Simulation summary

Compound & Space group & System & Theory & Remark & Result & experiment \\
\hline
orthorhombic Ge$_2$ScSb$_3$Se$_4$Te$_4$ & C222, No. 21 & - & PET-OMat-S (machine-learned potential) & - & highest Γ-point phonon frequency of the simulation cell 220.4 cm⁻¹ & - \\
trigonal ordered Ga$_{0.75}$Al$_{0.25}$As & P3m1, No. 156 & (11$\bar{2}$0)-oriented surface, 10.1 Å film & PBE0@PBE & - & computed minimum direct energy gap 2.522 eV & Ga0.75Al0.25As (alloy, F-43m): band gap = 1.81 eV (film, 300 K, direct, reflectivity) \\
diamond cubic Si & - & (111)-oriented surface, 15.8 Å film, hydrogen-capped & RPBE & - & ionization potential 4.8 eV & - \\
Al6As5P & Cm & - & GFN1-xTB (tight binding) & - & Hill shear modulus 29.60 GPa; Young's modulus (Voigt–Reuss–Hill average) 77.58 GPa; highest Γ-point phonon frequency of the simulation cell 403.2 cm⁻¹; ν$_H$ 0.310; empirically estimated Vickers hardness 4.470 GPa; v$_L$ (polycrystal) 5.438 km/s & - \\
MgAl5 & P2/m & - & DFT-LDA & - & electronic DOS in a window of about ±0.4 eV centered on the Fermi energy 0.388 states/eV per atom & - \\
monoclinic MgZnCd$_4$O$_6$ & Cm, No. 8 & - & SevenNet-l3i5 (machine-learned potential) & - & bulk elastic modulus 103 GPa & - \\
cubic ordered Hf$_{0.75}$Ti$_{0.25}$O$_2$ & P$\bar{4}$3m, No. 215 & - & r²SCAN & - & computed largest gap near E$_F$ 3.895 eV; computed HOMO-LUMO energy gap ΔE$_{HL}$ 3.895 eV & - \\
tetragonal TiRuNiAl & P4mm, No. 99 & (110)-oriented surface, 6.4 Å film & PET-OMat-S (machine-learned potential) & - & surface energy per unit area 1.9 J m⁻² & - \\
monoclinic ordered Rb$_{0.5}$K$_{0.5}$Re$_2$As$_2$ & C2/m, No. 12 & (010)-oriented surface, 7.9 Å film & DFT-LDA & - & mean NN distance 2.627 Å; slab thickness d between the centres of the outermost atoms 6.798 Å; minimum distance between any two atoms 2.365 Å & - \\
orthorhombic ordered Ga$_{0.6}$Al$_{0.4}$P$_{0.8}$As$_{0.2}$ & Imm2, No. 44 & neutral Ga vacancy defect (next to 1 As and 3 P), 30-atom cell, from the pure elements & optB88-vdW & doubtful: it includes the strain energy of another functional's geometry & E$_f$ 3.8 eV & - \\
rhombohedral Al$_4$Zr$_2$C$_5$ & R$\bar{3}$m, No. 166 & neutral Al-on-Zr antisite defect, 44-atom cell & GGA-PBE & - & electronic DOS in a window of about ±0.4 eV centered on the Fermi energy 0.155 states/eV per atom & - \\
Ge$_3$H & - & atomically thin sheet, with Cl for the outermost H & MS2 & - & ionization potential 6.2 eV & - \\